Computed values

According to BEEF-vdW on rev-vdW-DF2 geometries, an ordered monolayer of the carboxylic acid C19H38O2 (R-COOH → RCOO* + ½ H2, R = octadecyl) on bare Cu(111) (5.21 molecules per nm², 2 per cell) (remark: this kind of calculation missed its lab check; such changes were mostly too negative) has a work-function modification Δϕ due to the coating of -0.84 eV.